{"formula": "argutite (GeO2)", "case": "point defect Cr_Ge, lowest formation energy configuration for each q", "xc": "DFT-r2SCAN", "remark": "the supercell may bias an open shell's anisotropy; not checked against measurements", "strain derivative of the defect formation energy, dE_f/dε, for biaxial tension in the (001) plane, q = -1, EF at the VBM [meV/%]": -46, "dE_f/dε (uniaxial stress ∥ [100], tensile ε > 0, q = -1, EF = E_VBM) [meV/%]": -12}
{"formula": "clean Cu(111) surface after addition of 6.1 N/nm²", "case": "recoil ejection of CuN from the surface, kick along the outward normal to the group CuN as a whole with ligands that it shared with its neighbours, which has 5 Cu-Cu, 1 Cu-N and 3 N-Cu bonds to the surface and whose Cu is outermost, 0.66 nm² cell at 0 K", "xc": "r2SCAN+rVV10 on r2SCAN geometries", "remark": "the same calculation in r2SCAN missed its lab check on differences between elements' cohesive energies", "single-point removal energy of neutral CuN with no geometry optimization [eV]": 7.68}
{"formula": "reduced-density amorphous InGaZnO4 (ρ = 4.75 g cm⁻³)", "case": "In atom (bonded to 5 O; to 6 O without the defect; 1.98 Å from the defect) at an O vacancy (charge +2; the missing O was bonded to 3 In and 1 Ga; nearest metals In at 2.0 Å, In at 2.2 Å, Ga at 2.4 Å, In at 2.8 Å and Zn at 3.6 Å)", "xc": "LAK on r2SCAN geometries", "remark": "such values missed their lab check, which had only other elements; a learned potential made the glass; includes a lasting rearrangement of the glass", "¹¹⁵In quadrupolar coupling constant C_Q [MHz]": 368}
{"formula": "InAlP2", "sg": "P-4m2, No. 115", "case": "point defect Au_Al", "xc": "DFT-HSE06", "remark": "this charge state isn't settled", "nearest-neighbour Au–P distance, charge state -2 [Å]": 2.45, "Au displacement from the ideal lattice site, charge state -2 [Å]": 0.02}
{"formula": "clean Ru(0001)", "case": "band of the skeletal bend at CH bonded to two C and Ru (the 3rd highest in wavenumber of 3 such; 3 modes per cell) at the reacting site after the step RuCp2 → Ru(C5H5)* + C5H5*, in-plane cell area of 1.0 nm²", "xc": "r2SCAN+rVV10", "remark": "such values missed their lab check in r2SCAN+rVV10; the product may have lower forms", "harmonic vibrational frequency (intensity-weighted average) [1/cm]": 583, "harmonic frequency ω of the deuterated analog (D for H) [1/cm]": 509}
{"formula": "baddeleyite-type HfO2", "case": "O_i–Sn_Hf pair, charge -1, spin 1/2, about C1 symmetry, nucleus: Sn with 7 O at 2.03 to 2.29 Å, part of the defect, 3.62 Å from the atom with the most spin", "xc": "DD-PBE0 on HSE06 geometries", "remark": "this charge is never the stable one; the isotropic part lacks core polarization", "¹¹⁹Sn isotropic hyperfine parameter [MHz]": 0.93, "A_dip(¹¹⁹Sn) (A∥ = A_iso + 2A_dip) [MHz]": -0.52}
{"formula": "4H-SiC", "case": "point defect Al_i, polytype 4H, defect charge +1, defect conc. 1E20/cm3, excl. free-carrier scattering, directional avg.", "xc": "PBEsol (partly with r2SCAN force constants) + T-matrix and Boltzmann transport", "remark": "the same calculation in r2SCAN missed its lab check on dopants that give free carriers; the defect's scattering is probably a little low; from a small supercell, whose images affect the defect strongly", "κ_lat at 300 K with defect-induced IFC changes alone (defect mass set to zero) [W/mK]": 190}
{"formula": "bond-breaking step that turns adsorbed IrH(PF3)4 into adsorbed Ir(PF3)4 plus hydrogen adatom on Al/Ir-terminated IrAl(110)", "xc": "harmonic transition-state theory on optB88-vdW//rev-vdW-DF2", "remark": "the same calculation in rev-vdW-DF2 missed its lab check on barriers; the barrier may be far too high, as the top wasn't joined to the reactant; no saddle, as the path falls straight to the products; further bonds break past the saddle", "log10 k_fwd (s⁻¹) at 200 °C": 5.7, "log10 k_fwd (s⁻¹) at 300 °C": 7.0, "log10 k_fwd (s⁻¹) at 400 °C": 7.8, "log10(k_rev/s⁻¹) at 300 °C, per site at unit coverages": -1.3, "log10 of the reactive sticking probability at 300 °C": -4.4}
{"formula": "w-AlN", "case": "Ge_Al–C_N pair, charge +1, spin 1/2, about Cs symmetry, nucleus: N with 4 Al at 1.88 to 1.93 Å, 3.09 Å from the atom with the most spin", "xc": "r2SCAN on HSE06 geometries", "remark": "in a test radical the isotropic part was over 25% off the all-electron value", "a_iso(¹⁴N) [MHz]": 7.46, "dipolar hyperfine coupling T of ¹⁴N (A∥ = A_iso + 2T) [MHz]": 3.51}
{"formula": "the gas-phase ion-pair formation e⁻ + Mn(CF3)(CO)4 → Mn(CO)4⁺ + CF3⁻ + e⁻", "xc": "ωB97M-V//ωB97X-D3(BJ)", "remark": "not checked against measurements; far from the other functionals; a ground state's spin is unsure", "thermochemical reaction threshold ΔE(0 K) [eV]": 7.63}
{"formula": "dissociation of adsorbed Al(N(CH3)2)2 into adsorbed Al(N(CH3)2) and N(CH3)2 on Al/Ru-terminated RuAl(110)", "xc": "rev-vdW-DF2", "remark": "this method puts whole depositions too far uphill", "reaction energy relative to isolated adsorbed species, without coadsorbate interactions [eV]": 0.24}
{"formula": "amorphous Zr2Al2O7", "case": "reaction Zr-O + NH3 → Zr-NH2 + H-O of one molecule with one Zr-O bond, at one 2.02 Å bond picked as typical, with the attacked Zr bonded to 7 O, and the leaving O to 1 Al and 2 Zr at angles of 106° and 121° to the bond, before the molecule comes", "xc": "r2SCAN+rVV10", "remark": "a learned potential made the glass", "net Bader charge of the zirconium atom under attack [e]": 2.66, "leaving O Bader charge [e]": -1.38}
{"formula": "CoSi", "sg": "P2_13, No. 198", "case": "bound P–vacancy pair, with the vacancy on the Si site,", "xc": "PBEsol on rescaled r2SCAN geometries", "remark": "not checked against measurements", "base-10 logarithm of the number of vacancies per host atom needed to bind half of the phosphorus atoms at 100 °C": -111.4, "base-10 logarithm of the number of vacancies per host atom needed to bind half of the phosphorus atoms at 400 °C": -61.7, "base-10 logarithm of the number of vacancies per host atom needed to bind half of the phosphorus atoms at 800 °C": -38.7}
{"formula": "amorphous mixed oxide of indium, gallium and zinc in the atomic proportions 2:3:1", "case": "O atom (bonded to 2 In and 1 Ga; 3.29 Å from the defect) at an O vacancy (charge 0; the missing O was bonded to 1 In and 2 Ga; nearest metals Ga at 1.6 Å, In at 1.7 Å, Ga at 2.8 Å, Ga at 3.2 Å and Ga at 3.6 Å)", "xc": "DFT-r2SCAN", "remark": "not checked against measurements; a learned potential made the glass; includes a lasting rearrangement of the glass; with the core hole its sign may differ", "initial-state oxygen 1s core-electron binding energy minus its mean value in the film without defects [eV]": -0.08, "defect-induced initial-state shift in the O 1s binding energy of the same atom [eV]": -0.15}
{"formula": "gaseous C2H3", "case": "name: vinyl radical", "xc": "binary-encounter-Bethe (BEB) theory on G0W0 levels//ωB97X-D3(BJ)", "remark": "not checked against measurements", "rate coefficient for ionization by electron impact (Maxwell–Boltzmann distribution, k_BT_e = 2 eV) [m³/s]": 1.4e-16, "rate coefficient for ionization by electron impact (Maxwell–Boltzmann distribution, k_BT_e = 3 eV) [m³/s]": 1.1e-15, "rate coefficient for ionization by electron impact (Maxwell–Boltzmann distribution, k_BT_e = 5 eV) [m³/s]": 7.1e-15, "rate coefficient for ionization by electron impact (Maxwell–Boltzmann distribution, k_BT_e = 10 eV) [m³/s]": 3.6e-14}
{"formula": "Co", "sg": "P6_3/mmc, No. 194", "case": "step edge parallel to [0001] between (10-10) terraces, vicinal surface: (2-1-10), unreconstructed, step height: one layer, terrace width: 3.7 Å, terrace termination: short d12, edge termination: lowest PBEsol energy, min. CN: 7 (Co)", "xc": "RPBE on rescaled PBEsol geometries", "remark": "such dipoles came out smaller than the few measured ones", "step dipole per period along the edge (positive values lower the work function) [D]": 0.140}
{"formula": "antipolar orthorhombic (Pbca) ZrO2 doped with 6.25 cat.% Ga, charge-compensated by oxygen vacancies on 1.56% of the O sites", "case": "coherent with the (111) plane of the polar phase at -2% biaxial strain, in its own most stable orientation, one SQS supercell (Zr30Ga2O63)", "xc": "DFT (LDA)", "remark": "not checked against measurements", "smallest of the three pseudocubic lattice parameters [Å]": 4.938, "bpc (apc ≤ bpc ≤ cpc) [Å]": 5.003, "pseudocubic long-axis length [Å]": 5.155}
{"formula": "wurtzite-type AlN with magnesium substituted on 16.7% and titanium on 16.7% of the cation sites", "case": "ε = +3% (biaxial), (0001) film, Al32Mg8Ti8N48 SQS supercell, collective wurtzite-to-wurtzite inversion via the layered-hexagonal geometry", "xc": "r2SCAN+rVV10", "volume per cation site (TS) [Å3]": 19.98, "c/a ratio at the transition state": 1.306, "theoretical band gap (at the transition state) [eV]": 0.71}
{"formula": "SiO2/4H-SiC(1-100)", "case": "C atom (bonded to 1 H at 1.10 Å and 3 Si at 1.89 Å; bonded to the added H; 3.0 Å into the 4H-SiC from the interface) at interstitial H (charge +1; 2.1 Å into the 4H-SiC from the interface) in a stack", "xc": "HSE06 ΔSCF", "remark": "atoms' shifts narrowly missed their lab check; one small model of the interface", "C 1s BE shift vs. the same atom without the defect [eV]": 1.14}
{"formula": "polar orthorhombic (Pca21) HfO2 with S on 3.12% of the anion sites", "case": "stress-free, Hf32O62S2 cell, uniform polarization reversal through the tetragonal structure", "xc": "HSE06 on r2SCAN+rVV10 geometries", "remark": "not checked against measurements; the tetragonal structure is distorted", "switching barrier Eb [meV per formula unit]": 92.0}
{"formula": "RuTi", "sg": "Pm-3m, No. 221", "case": "point defect C_i, most favorable position, C surrounded by 2 Ru and 4 Ti atoms", "xc": "DFT-r2SCAN", "remark": "rough, from a coarse k-mesh", "relaxation volume ΔV_rel [Å3]": 10.1}
{"formula": "tetragonal (P42/nmc) ZrO2:Sc,Cl with Sc at a cation-site fraction of 6.25% and Cl at an anion-site fraction of 3.12%", "case": "stress-free, Zr30Sc2O62Cl2 SQS supercell, one configuration", "xc": "DFT-r2SCAN", "remark": "not checked against measurements; the tetragonal cell is distorted, and is tetragonal only on average", "theoretical band gap (counting any defect levels) [eV]": 4.11}
{"formula": "V-doped 4H-SiC (P6₃mc, 1.56% of Si sites substituted, 7.6×10²⁰ cm⁻³)", "case": "periodically repeated neutral dopants, k site coordinated by 4 C, r2SCAN lattice constants of the pristine host, site symmetry m, no SOC", "xc": "DFT-r2SCAN", "remark": "not checked against measurements; another form is close in energy, and other methods may prefer it", "spin magnetic moment per dopant atom [μB]": 1, "atom-resolved magnetic moment M(V) [μB]": 0.97, "magnetic moment on the atoms neighboring V [μB]": -0.08}
{"formula": "(101)-oriented alpha-cristobalite SiO2 with a silanol number of 4.9 OH/nm2 (all single silanols)", "case": "reaction O-Ta(NMe2)2(OH)2* + H2O → O-Ta(NMe2)(OH)3* + HNMe2 (co-reactant's ligand exchange; following O-H* + Ta(NMe2)5 → O-Ta(NMe2)4* + HNMe2 and then O-Ta(NMe2)4* + H2O → O-Ta(NMe2)3(OH)* + HNMe2 and then O-Ta(NMe2)3(OH)* + H2O → O-Ta(NMe2)2(OH)2* + HNMe2; the grafted Ta is bonded to one O and one OH of the surface), in-plane supercell area of 1.63 nm²", "xc": "r2SCAN+rVV10", "zero-point energy correction to the activation barrier from the adsorbed state [eV]": -0.08, "change in zero-point energy from the separated reactants to the transition state [eV]": 0.04, "ZPE correction to E_ads (before reaction) [eV]": 0.11, "zero-point energy correction to the reaction energy (separated reactants to separated products) [eV]": 0.13}